ωB97M-V//ωB97X-D3(BJ) run on reaction BFI2(g) + e⁻ → BFI(g) + I⁻(g) (remark: not checked against measurements) finished: 0 K thermochemical threshold energy = 0.46 eV